gas-phase dissociation HfF4(C2H4)⁺ (in loosely held pieces) → HfF4 + C2H4⁺; ωB97M-V//ωB97X-D3(BJ) (remark: not checked against measurements); dissociation energy D_0 0.41 eV
the gas-phase dissociation SnMe2(OMe)⁺ → SnMe(OMe)⁺ + CH3; ωB97M-V//ωB97X-D3(BJ) (remark: not checked against measurements); dissociation energy D_0 2.82 eV
the gas-phase dissociation Ti(NMe2)2(OH)2⁻ → Ti(NMe2)2(OH)⁻ + OH; ωB97M-V//ωB97X-D3(BJ) (remark: not checked against measurements; a ground state's spin is unsure; spin-contaminated); dissociation energy D_0 5.14 eV
gas-phase dissociation RhCp(CO)(NCMe)⁻ (rearranged) → RhCp(CO)⁻ + MeCN, NCMe: acetonitrile; ωB97M-V//ωB97X-D3(BJ) (remark: not checked against measurements); dissociation energy D_0 0.35 eV
gas-phase dissociation Si(vinyl)Cl3⁺ → Si(vinyl)Cl2 + Cl⁺; ωB97M-V//ωB97X-D3(BJ) (remark: not checked against measurements); dissociation energy D_0 7.71 eV
gas-phase reaction SiH(NH2)2⁻ → Si(NH2)2 + H⁻; ωB97M-V//ωB97X-D3(BJ) (remark: not checked against measurements); dissociation energy D_0 1.67 eV
gas-phase decomposition of the Ti(SiH3)Cl3⁻ anion to SiH3⁻ and neutral TiCl3; ωB97M-V//ωB97X-D3(BJ) (remark: not checked against measurements); dissociation energy D_0 2.98 eV
formation of the Cl⁺ fragment ion from gaseous IrClBr⁺ by neutral loss of IrBr; ωB97M-V//ωB97X-D3(BJ) (remark: not checked against measurements; a ground state's spin is unsure); dissociation energy D_0 6.95 eV
unimolecular decomposition of the free SnOF2 cation to O + SnF2⁺; ωB97M-V//ωB97X-D3(BJ) (remark: not checked against measurements); dissociation energy D_0 2.16 eV
gas-phase dissociation iPrOH⁺ → OiPr + H⁺, parent molecule: isopropanol; ωB97M-V//ωB97X-D3(BJ) (remark: not checked against measurements); dissociation energy D_0 8.04 eV
the gas-phase dissociation Pt(OH)⁺ → Pt⁺ + OH; ωB97M-V//ωB97X-D3(BJ) (remark: not checked against measurements); dissociation energy D_0 2.52 eV
the gas-phase dissociation SiI(NMe2)3⁻ → SiI(NMe2)2 + NMe2⁻; ωB97M-V//ωB97X-D3(BJ) (remark: not checked against measurements; the ion is at best metastable; a dipole-bound anion wouldn't show in this basis); dissociation energy D_0 3.40 eV
splitting of Rh(CO)2(NO)⁺ in vacuum into neutral Rh(CO)2 and the NO cation; ωB97M-V//ωB97X-D3(BJ) (remark: not checked against measurements; unsure, as CCSD(T) disagrees); dissociation energy D_0 3.02 eV
gas-phase dissociation Hf(vinyl)(OMe)3⁻ → Hf(vinyl)(OMe)2⁻ + OCH3; ωB97M-V//ωB97X-D3(BJ) (remark: not checked against measurements; the ion is at best metastable); dissociation energy D_0 4.38 eV
gas-phase fragmentation [Ni(CO)(PH3)]⁺ → [Ni(PH3)]⁺ + CO; ωB97M-V//ωB97X-D3(BJ) (remark: not checked against measurements; unsure, as CCSD(T) disagrees; the double hybrid and the other functionals disagree); dissociation energy D_0 1.46 eV
gas-phase fragmentation [Sr(OH)2]⁺ → [Sr(OH)]⁺ + OH; ωB97M-V//ωB97X-D3(BJ) (remark: not checked against measurements); dissociation energy D_0 1.09 eV
gas-phase CO elimination from FeH2(CO)2⁻ yielding FeH2(CO)⁻; ωB97M-V//ωB97X-D3(BJ) (remark: not checked against measurements; unsure, as CCSD(T) disagrees; spin-contaminated); dissociation energy D_0 0.99 eV
formation of the Cl⁺ fragment ion from gaseous MoOCl3⁺ by neutral loss of MoOCl2; ωB97M-V//ωB97X-D3(BJ) (remark: not checked against measurements); dissociation energy D_0 7.36 eV
the gas-phase dissociation TiCl2(OtBu)⁺ → TiCl(OtBu)⁺ + Cl; ωB97M-V//ωB97X-D3(BJ) (remark: not checked against measurements); dissociation energy D_0 3.59 eV
gas-phase dissociation GaH2(NEt2)⁻ → GaH(NEt2) + H⁻; ωB97M-V//ωB97X-D3(BJ) (remark: not checked against measurements; the ion is at best metastable); dissociation energy D_0 2.66 eV
gas-phase dissociation CoCp(C2H4)2⁻ → Co(C2H4)2⁻ + Cp; ωB97M-V//ωB97X-D3(BJ) (remark: not checked against measurements; the double hybrid and the other functionals disagree; spin-contaminated); dissociation energy D_0 2.91 eV
gas-phase dissociation Co(CO)2(NO)(OH2)⁻ (in loosely held pieces) → Co(CO)2(OH2)⁻ (as loosely held pieces) + NO; ωB97M-V//ωB97X-D3(BJ) (remark: not checked against measurements; spin-contaminated; a ground state's spin is unsure); dissociation energy D_0 2.33 eV
gas-phase dissociation (SiMeCl2)2⁻ → SiMeCl2⁻ + SiMeCl2, parent molecule: 1,1,2,2-tetrachloro-1,2-dimethyldisilane; ωB97M-V//ωB97X-D3(BJ) (remark: not checked against measurements); dissociation energy D_0 1.69 eV
gas-phase decomposition of the HfCl2(OH)⁻ anion to OH⁻ and neutral HfCl2; ωB97M-V//ωB97X-D3(BJ) (remark: not checked against measurements); dissociation energy D_0 4.89 eV
the gas-phase dissociation GaMe(SH)⁺ → GaMe⁺ + SH; ωB97M-V//ωB97X-D3(BJ) (remark: not checked against measurements); dissociation energy D_0 3.21 eV
gas-phase dissociation AsCl2(OtBu)⁻ → AsCl(OtBu)⁻ + Cl; ωB97M-V//ωB97X-D3(BJ) (remark: not checked against measurements); dissociation energy D_0 3.40 eV
gas-phase dissociation SnH2Ph⁺ → SnHPh + H⁺; ωB97M-V//ωB97X-D3(BJ) (remark: not checked against measurements); dissociation energy D_0 8.63 eV
gas-phase dissociation CHF2CHF⁺ → CHF=CHF + F⁺, parent molecule: 1,2,2-trifluoroethyl radical; ωB97M-V//ωB97X-D3(BJ) (remark: not checked against measurements); dissociation energy D_0 10.67 eV
gas-phase dissociation GaMe(NEt2)⁻ → GaMe + NEt2⁻; ωB97M-V//ωB97X-D3(BJ) (remark: not checked against measurements); dissociation energy D_0 2.07 eV
unimolecular decomposition of the free SnF3I cation to I + SnF3⁺; ωB97M-V//ωB97X-D3(BJ) (remark: not checked against measurements); dissociation energy D_0 1.95 eV
formation of the F⁺ fragment ion from gaseous NbF3⁺ by neutral loss of NbF2; ωB97M-V//ωB97X-D3(BJ) (remark: not checked against measurements); dissociation energy D_0 14.82 eV
unimolecular decomposition of the free WHCl2 cation to Cl + WHCl⁺; ωB97M-V//ωB97X-D3(BJ) (remark: not checked against measurements); dissociation energy D_0 4.53 eV